{"formula": "CrNb", "sg": "Pm-3m, no. 221", "case": "neutral Cr antisite on the Nb site, 32-site supercell", "xc": "r²SCAN", "electronic density of states near the Fermi level (within about 0.4 eV) [states/eV per atom]": 0.992}
{"formula": "Zr2Se", "sg": "P63/mmc", "case": "S substituting for Se, 1 in 8", "xc": "r²SCAN+D3(BJ)-ATM", "electronic density of states near the Fermi level (within about 0.4 eV) [states/eV per atom]": 0.554}
{"formula": "epsilon-Al₈Fe₅", "xc": "r²SCAN", "length of lattice vector a [Å]": 8.775}
{"formula": "BaTlSb", "sg": "P63mc", "case": "(10-10) surface, 16.7 Å film", "xc": "rMS-RPBEl", "theoretical minimum direct band gap [eV]": 0.640}